Computed values

Crystal; Symmetry; Case; Method; Result
ZnIn4P4Se; R3m; +0.8% biaxial strain in the (0001) plane; HSE06; out-of-plane strain ε_⊥ for the (0001) orientation -0.441 %
TiSn2NbSe8; #156; -; HSE06+D3(BJ); calculated band gap 0.0 eV